First-principles data

formula, case, functional, remark, result
B diffusion along the Σ7 (321)[-111] symmetric tilt grain boundary in bcc Mo, -, DFT (r2SCAN), this method missed its lab check, "Arrhenius activation energy for diffusion along [-111], including any point-defect formation term 0.78 eV; Arrhenius activation energy for diffusion along [1-45], including any point-defect formation term 3.50 eV; activation energy difference relative to bulk diffusion, along the easiest direction -0.51 eV; Ea,gb(min) − Ea,bulk + ΔE_seg -3.37 eV"
Ar diffusion along the Ru(0001)/Ti-terminated TiN(111) coincidence interface, "periodic interface cell with 16:13 surface cells, 13.9° between the lattices, TiN strain 0.3% × 0.3%", RPBE, the same calculation in r2SCAN missed its lab check; an idealized interface, "Arrhenius activation energy for diffusion along [2-1-10], including any point-defect formation term 3.04 eV; Arrhenius activation energy for diffusion along [01-10], including any point-defect formation term 3.04 eV; activation energy difference relative to bulk diffusion, along the easiest direction -0.47 eV; Ea,gb(min) − Ea,bulk + ΔE_seg -2.22 eV"
W diffusion in bulk hcp Ru, -, RPBE, the same calculation in r2SCAN missed its lab check, "Arrhenius activation energy for diffusion, including any point-defect formation term 4.90 eV"
Cu diffusion along the coincidence interface of Rh(111) with Si-terminated 3C-SiC(111), "matched at 4:3 surface cells, rotated by 30°, SiC strained by 0.7% and 0.7%", DFT (r2SCAN), this method missed its lab check; an idealized interface, "Arrhenius activation energy for diffusion along [-101], including any point-defect formation term 2.99 eV; Arrhenius activation energy for diffusion along [1-21], including any point-defect formation term 2.99 eV"
carbon diffusion along the CSL heterointerface of Cu(111) and Mo(110), "10:8 lattice match, 5.3° rotation, strains of 0.3% and -1.7% in Mo", RPBE, the same calculation in r2SCAN missed its lab check; an idealized interface, "Arrhenius activation energy for diffusion along [-101], including any point-defect formation term 0.98 eV; Arrhenius activation energy for diffusion along [1-21], including any point-defect formation term 1.22 eV; activation energy difference relative to bulk diffusion, along the easiest direction -0.08 eV; Ea,gb(min) − Ea,bulk + ΔE_seg -2.17 eV"
transgranular (lattice) diffusion of Pt in fcc Rh, -, RPBE, the same calculation in r2SCAN missed its lab check, "Arrhenius activation energy for diffusion, including any point-defect formation term 3.35 eV"
transgranular (lattice) diffusion of N in fcc Ag, -, DFT (r2SCAN), this method missed its lab check, "Arrhenius activation energy for diffusion, including any point-defect formation term 0.63 eV"
Sc diffusion along the coincident-site Rh(111)/SiO2(0001) heterointerface (O-terminated α-quartz SiO2), "periodic interface cell with 13:4 surface cells, 13.9° between the lattices, SiO2 strain -1.5% × -1.5%", DFT-PBEsol, "the same calculation in r2SCAN missed its lab check; an idealized interface; metastable, as the host can rebuild around the defect", "Arrhenius activation energy for diffusion along [-101], including any point-defect formation term 1.58 eV; Arrhenius activation energy for diffusion along [1-21], including any point-defect formation term 1.58 eV; activation energy difference relative to bulk diffusion, along the easiest direction -2.27 eV; Ea,gb(min) − Ea,bulk + ΔE_seg -5.01 eV"